Calculated properties

compound, symmetry, case, functional, remark, result
SbNbTe4, P-6m2, pressurized to 1 GPa, r2SCAN meta-GGA, -, mean density of states in a window of roughly ±0.2 eV centred on EF 0.831 states/eV per atom
VNbS4, -, "2D form, biaxial strain ε∥ = +1%", optB86b-vdW, -, mean density of states in a window of roughly ±0.2 eV centred on EF 0.714 states/eV per atom; spin polarisation near the Fermi level -24.37 %; maximum spin magnetic moment on a single atom 0.683 μ_B
Sr2ZrRuO6, I4/m, "biaxial ε∥ = -1%, (001) plane", DFT (PBEsol), -, mean density of states in a window of roughly ±0.2 eV centred on EF 0.258 states/eV per atom; spin polarisation near the Fermi level -94.20 %; maximum spin magnetic moment on a single atom 1.052 μ_B; E(ε) − E(0) 2.876 meV/atom; average of the two in-plane principal stresses (tension taken as positive) -3.370 GPa
ZrTi2N3, I4/mmm, -1.5% uniaxial deformation along [100], MS2, -, mean density of states in a window of roughly ±0.2 eV centred on EF 0.364 states/eV per atom
CaOsO2Se, P4/mmm, on the lattice of CaOsO2S, DFT (PBE), doubtful, mean density of states in a window of roughly ±0.2 eV centred on EF 0.423 states/eV per atom; spin polarisation near the Fermi level 5.20 %
AgIn, Pm, "biaxial ε∥ = +1.6%, (001) plane", revTPSS, -, mean density of states in a window of roughly ±0.2 eV centred on EF 0.316 states/eV per atom
CoAuInBi, Pmn21, +3% shear strain between [001] and [010], r2SCAN meta-GGA, -, mean density of states in a window of roughly ±0.2 eV centred on EF 0.549 states/eV per atom; E(ε) − E(0) 1.910 meV/atom; tangential stress 1.012 GPa
CaCdO2, P4/mmm, keeping the CaCuO2 lattice, DFT (PBEsol), -, mean density of states in a window of roughly ±0.2 eV centred on EF 0.136 states/eV per atom